| Crystal | Space group | Method | Remark | E_form [eV atom⁻¹] | measured |
|---|---|---|---|---|---|
| trigonal TaReS3Te | P3m1 | MACE-MPA-0 (machine-learned potential) | doubtful: it includes the strain energy of another functional's geometry | -0.42 | - |
| rhombohedral In2Ga2AlAs5 | R3m | r2SCAN+D3(BJ)-ATM | doubtful: it includes the strain energy of another functional's geometry | -0.42 | - |
| trigonal Ag2AuCl3 | P-3m1 | PET-OMAD-S (machine-learned potential) | - | -0.19 | - |
| tetragonal LuMn4Al8 | I4/mmm | PBEsol | - | -0.36 | - |
| monoclinic NaVO2F2 | P2_1/m | PBE+U | - | -2.71 | - |
| CoNi3Si8 | Cmmm | PET-OMat-S (machine-learned potential) | - | -0.40 | - |
| zinc blende NbN | - | PBE | - | -0.72 | NbN (phase not stated): formation enthalpy = -59 kcal/mol (298 K) |
| cubic CsCdI3 | Pm-3m | SevenNet-0 (machine-learned potential) | - | -1.09 | - |
| orthorhombic Sn4Ge3Pb3 | Imm2 | PBEsol | - | 0.18 | - |
| orthorhombic Ge2N2O | Cmc2_1 | LDA | doubtful: it includes the strain energy of another functional's geometry | -0.79 | - |
| monoclinic In2GaAl3P6 | Cm | PBE | doubtful: it includes the strain energy of another functional's geometry | -0.44 | - |
| monoclinic In4AlP4Bi | Cm | PBEsol+D3 | - | -0.16 | - |